Computed values

intermetallic La₆Ir₃Ag (space group P2₁/m) was studied in r²SCAN+rVV10, where its bulk modulus equals 55 GPa.
Hf2Ni (space group I4/mcm) was studied in LDA, where its bulk modulus equals 153 GPa.